DFT results

Within PBE0-D3(BJ)//ωB97X-D3(BJ), the gas-phase dissociative ionization e⁻ + ReO2(NMe2) → ReO2 + NMe2⁺ + 2 e⁻ (remark: not checked against measurements; a ground state's spin is unsure; the ion is taken intact, though it has a lower isomer) is found to have a thermochemical threshold at 0 K of 13.00 eV.
Within LDA on r²SCAN+rVV10 geometries, a ferroelectric Pca2_1 ZrO2(001) film sandwiched between Hf-terminated HfN(111) electrodes under short-circuit conditions (8 cation planes thick, rock-salt HfN strained to fit the film, abrupt single-domain model, polarization counted from cubic fluorite) (remark: the same calculation in HSE06 missed its lab check; a band edge is near the Fermi level in r2SCAN+rVV10, so carriers may spill into the film) is found to have an n-type SBH (polarization away from the interface) of 0.74 eV, an n-type Schottky barrier with polarisation pointing towards the interface of 0.18 eV, a hole injection barrier at the electrode from which the polarization points away of 3.07 eV and a hole barrier height for polarization directed toward the interface of 3.63 eV.